DFT results

cubic Al1 Sb1 (F4̄3m) by optB86b-vdW => calculated minimum direct energy gap 1.369 eV; vs experimental value: smallest direct gap 2.39 eV (zincblende, 0 K)
hexagonal ordered Si₀.₅Sn₀.₅ (P6̄m2), under biaxial strain of +2.25% in the (0001) plane by PBEsol => bulk elastic modulus 52 GPa
trigonal ordered Ga₀.₅Al₀.₅P (P3m1) by PET-OMat-S (machine-learned potential) => ΔEf -0.52 eV atom⁻¹
rock salt KBr, at p = 3 GPa by PBE => νH 0.337; vs experimental value: KBr (rocksalt, Fm-3m) at ambient pressure: Poisson's ratio 0.3